First-principles data

Task: estimate the r2SCAN meta-GGA result for Co6Al5Ga3 in Pm (Pm order with 58% unlike pairs).
Answer: formation energy from the elements -0.33 eV per atom

Task: estimate the DFT (PBEsol) result for kesterite CdCu2GeSe4.
Answer: formation energy from the elements -0.31 eV per atom

Q: What does PET-OMat-S (machine-learned potential) give for the iron aluminum silicide Fe6AlSi in P-6m2?
A: The formation energy from the elements is -0.21 eV per atom.

Task: estimate the r2SCAN+D3(BJ) result for tetrafluoromethane phase II.
Answer: formation energy from the elements -1.96 eV per atom

Task: estimate the rev-vdW-DF2 result for intermetallic Sr4CaHg in P4/mmm.
Answer: formation energy from the elements -0.19 eV per atom

Q: What does DFT (PBEsol) give for Ag2ZnI4 in Aem2?
A: The formation energy from the elements is -0.51 eV per atom.

Task: estimate the BLYP result for intermetallic HfTi2Ga4 in Immm (remark: doubtful: it includes the strain energy of another functional's geometry).
Answer: formation energy from the elements -0.22 eV per atom

Q: What does r2SCAN+SOC give for the tantalum molybdenum silicide TaMoSi2 in R-3m (remark: doubtful: it includes the strain energy of another functional's geometry)?
A: The formation energy from the elements is 0.14 eV per atom.

Task: estimate the GAM result for Pb2MgSbBi in Cmc21 (remark: doubtful: it relaxed to a cell whose proportions differ from the given one's by over 8%).
Answer: formation energy from the elements 0.11 eV per atom

Q: What does DFT (PBEsol) give for the cesium potassium cadmium arsenide CsKCd2As2 in P3m1?
A: The formation energy from the elements is -0.31 eV per atom.

Task: estimate the SevenNet-l3i5 (machine-learned potential) result for Ag3Cu2NiSb2 in R3m.
Answer: formation energy from the elements 0.08 eV per atom

Task: estimate the MACE-MPA-0 (machine-learned potential) result for the chromium vanadium niobium nitride Cr2VNb2N5 in P1 (P1 order).
Answer: formation energy from the elements -0.75 eV per atom